First-principles data

Y3Rh2In (space group P4/mmm)
functional: r2SCAN
rigidity modulus: 30.8 GPa
E-modulus: 82.7 GPa
transverse contraction ratio: 0.34
mass per unit volume: 7.32 g/cc
bulk modulus: 88.0 GPa
universal anisotropic index: 0.57

Cu3STaTe3 (space group R3m)
functional: r2SCAN+rVV10 shifted to the HSE06 gap
theoretical E_onset − E_g: 0.77 eV
energy at which direct absorption first reaches 10 per micrometre: 2.69 eV
direct absorption coefficient at 589 nm: 0.00 per μm
maximum theoretical PV efficiency for a 0.5-micrometer-thick absorber (direct absorption only): 8.7 %

K5O5Pa (space group C2/m)
functional: r2SCAN
EFG V_zz (Pa): 44.0 ×10²¹ V/m²
EFG asymmetry parameter η at the Pa site: 0.14

Ba9N2Sn3 (space group P-3m1)
functional: r2SCAN
percentage of solar radiation absorbed by an opaque slab: 60 %
visible light transmittance of a 10 nm film: 31 %
width of the hyperbolic region: 0.00 eV
mean imaginary part of the interband dielectric function from 800 to 2500 nm: 10